First-principles data

Within ωB97M-V/SMD//B3LYP-D4, the aqueous reaction Br2 + InCl2(SbH2)(H2O) → SbH2Br + InBrCl2(H2O) (undissociated molecules at 1 mol/L in pure water, no explicit solvent) (remark: checked against only a few measurements) is found to have a Gibbs free energy of reaction at 25 °C of -216.4 kJ mol⁻¹ and an electronic reaction energy ΔE of -216.3 kJ mol⁻¹.
the reaction H₃PO₄ + SiF₂(OH)(NHSiH₃) → SiH₃(NH₂) + SiF₂(OH)(OP(O)(OH)₂) in water (purely implicit solvation in pure water, undissociated molecules at 1 M) was studied in r²SCAN-D4/SMD//B3LYP-D4 (remark: checked against only a few measurements), where its Gibbs free energy of reaction at 25 °C equals -13.7 kJ mol⁻¹.
Within LC-ωPBE-D3(BJ)/SMD//B3LYP-D4, the aqueous-phase reaction between H₂O₂ and Si(OH)(PH₂)(SiH₃)₂ forming H₂O and Si(OH)(PH₂)(SiH₃)(OSiH₃) (purely implicit solvation in pure water, undissociated molecules at 1 M) (remark: checked against only a few measurements) is found to have a Gibbs free energy of reaction at 25 °C of -514.0 kJ mol⁻¹.
Within ωB97M-V/SMD//B3LYP-D4, the aqueous reaction CH3C(O)OOH + H14Si9 (SMILES [SiH2]1[SiH]2[SiH2][SiH]3[SiH2][SiH]1[SiH2][SiH]3[SiH2]2) → CH3COOH + H14OSi9 (SMILES O1[SiH2][SiH]2[SiH2][SiH]3[SiH2][SiH]1[SiH]([SiH2]2)[SiH2]3) (purely implicit solvation in pure water, undissociated molecules at 1 M) (remark: checked against only a few measurements) is found to have a Gibbs free energy of reaction at 25 °C of -475.4 kJ mol⁻¹ and an electronic reaction energy ΔE of -483.0 kJ mol⁻¹.
HF + Y(OH)₂(OY(OH)₂(H₂O))(H₂O) → YF(OH)₂(H₂O) + Y(OH)₃(H₂O) in aqueous solution (purely implicit solvation in pure water, undissociated molecules at 1 M) was studied in ωB97M-V/SMD//B3LYP-D4 (remark: checked against only a few measurements; the continuum hydrates HF too weakly), where its Gibbs free energy of reaction at 25 °C equals -29.6 kJ mol⁻¹ and its electronic reaction energy ΔE equals -16.9 kJ mol⁻¹.
Within ωB97M-V/C-PCM//B3LYP-D4, the aqueous reaction SiHF(SiH3)2 + H2O2 → H2O + SiF(OH)(SiH3)2 (undissociated molecules at 1 mol/L in pure water, no explicit solvent) (remark: checked against only a few measurements) is found to have a Gibbs free energy of reaction at 25 °C of -430.2 kJ mol⁻¹.
Within r²SCAN-D4/SMD//B3LYP-D4, the aqueous-phase reaction between HF and SiH₂(GeH₃)₂ forming SiHF(GeH₃)₂ and H₂ (purely implicit solvation in pure water, undissociated molecules at 1 M) (remark: checked against only a few measurements; the continuum hydrates HF too weakly) is found to have a Gibbs free energy of reaction at 25 °C of -81.6 kJ mol⁻¹.
the conversion of H₂O₂ + Sn(OH)₃(NHSn(OH)₃) to Sn(OH)₃(OOH) + Sn(OH)₃(NH₂) in water (purely implicit solvation in pure water, undissociated molecules at 1 M) was studied in ωB97M-V/C-PCM//B3LYP-D4 (remark: checked against only a few measurements), where its Gibbs free energy of reaction at 25 °C equals 1.8 kJ mol⁻¹.
the aqueous-phase reaction between H₂O and GeHF(SiH₃)₂ forming GeHF(OH)(SiH₃) and SiH₄ (purely implicit solvation in pure water, undissociated molecules at 1 M) was studied in DLPNO-CCSD(T)/CBS//B3LYP-D4 plus ωB97M-V/SMD solvation (remark: checked against only a few measurements), where its Gibbs free energy of reaction at 25 °C equals -28.5 kJ mol⁻¹.
Within LC-ωPBE-D3(BJ)/SMD//B3LYP-D4, the aqueous-phase reaction between H₂O and Zr(OH)₃(NH₂) forming NH₃ and Zr(OH)₄ (purely implicit solvation in pure water, undissociated molecules at 1 M) (remark: checked against only a few measurements) is found to have a Gibbs free energy of reaction at 25 °C of -64.4 kJ mol⁻¹.
Within PBE0-D3(BJ)/SMD//B3LYP-D4, H₃PO₄ + Si(OH)₃(OSi(OH)₃) → Si(OH)₃(OP(O)(OH)₂) + Si(OH)₄ (aqueous phase) (purely implicit solvation in pure water, undissociated molecules at 1 M) (remark: checked against only a few measurements) is found to have a Gibbs free energy of reaction at 25 °C of 7.2 kJ mol⁻¹.
the conversion of H₂O₂ + Ge(OH)₃(NHGe(OH)₃) to Ge(OH)₃(OOH) + Ge(OH)₃(NH₂) in water (purely implicit solvation in pure water, undissociated molecules at 1 M) was studied in PBE0-D3(BJ)/SMD//B3LYP-D4 (remark: checked against only a few measurements), where its Gibbs free energy of reaction at 25 °C equals 1.8 kJ mol⁻¹.
the aqueous-phase reaction between CH₃C(O)OOH and SnH₃(SiH₃) forming CH₃COOH and SnH₃(OSiH₃) (purely implicit solvation in pure water, undissociated molecules at 1 M) was studied in LC-ωPBE-D3(BJ)/SMD//B3LYP-D4 (remark: checked against only a few measurements), where its Gibbs free energy of reaction at 25 °C equals -420.0 kJ mol⁻¹.
the aqueous-phase reaction between H₂O₂ and GeF₃(SnH₃) forming H₂O and GeF₃(OSnH₃) (purely implicit solvation in pure water, undissociated molecules at 1 M) was studied in LC-ωPBE-D3(BJ)/SMD//B3LYP-D4 (remark: checked against only a few measurements), where its Gibbs free energy of reaction at 25 °C equals -325.0 kJ mol⁻¹.
the aqueous-phase reaction between HCl and SiF(OH)₂(OSiH₃) forming SiH₃(OH) and SiFCl(OH)₂ (purely implicit solvation in pure water, undissociated molecules at 1 M) was studied in ωB97M-V/C-PCM//B3LYP-D4 (remark: checked against only a few measurements), where its Gibbs free energy of reaction at 25 °C equals 27.0 kJ mol⁻¹.
the aqueous-phase reaction between HF and Si(OH)₃(NH₂) forming NH₃ and SiF(OH)₃ (purely implicit solvation in pure water, undissociated molecules at 1 M) was studied in r²SCAN-D4/SMD//B3LYP-D4 (remark: checked against only a few measurements; the continuum hydrates HF too weakly), where its Gibbs free energy of reaction at 25 °C equals -83.5 kJ mol⁻¹.